Task: estimate the vdW-DF-C09 result for CoCr2Se4 in No. 12 (+3% biaxial strain parallel to (001), zero out-of-plane strain).
Answer: density of states within about 0.2 eV of the Fermi level 0.424 states/eV per atom, spin polarisation near the Fermi level 68.61 % and largest spin moment on one atom 3.132 μB

Task: estimate the rVV10 result for SbBSe in No. 166 (+4.5% biaxial strain parallel to (0001), zero out-of-plane strain).
Answer: density of states within about 0.2 eV of the Fermi level 0.154 states/eV per atom, energy relative to the unstrained cell 36.38 meV/atom and mean in-plane stress, positive in tension 5.854 GPa

Task: estimate the HSE06 result for Ba2Sc2P2O in I4/mmm.
Answer: density of states within about 0.2 eV of the Fermi level 0.391 states/eV per atom

Q: What does PBEsol give for TaZn3 in I4/mmm?
A: The density of states within about 0.2 eV of the Fermi level is 0.648 states/eV per atom, the shear modulus (Hill average) is 57.53 GPa, the Young's modulus (Hill average) is 151.8 GPa, the elastic constant C11 is 214.4 GPa, the elastic constant C12 is 95.75 GPa and the elastic constant C13 is 116.6 GPa.